Simulation summary

Crystal, Space group, Method, Interband ε2 (3 eV), Interband ε2 (5 eV)
MgTiRhPd, F-43m, r2SCAN meta-GGA, 14, 7.3